DFT results

DD-RSH-CAM run on tetragonal BaTiO3 (space group P4mm, no. 99), Sc_Ba (remark: the perfect host is probably unstable at 0 K) finished: nearest-neighbour distance d_NN of Sc (neighbour: O), charge +1 = 2.04 Å, displacement of Sc from the lattice site in charge state +1 = 0.94 Å, nearest-neighbour distance d_NN of Sc (neighbour: O), charge 0 = 2.03 Å, displacement of Sc from the lattice site in charge state 0 = 0.91 Å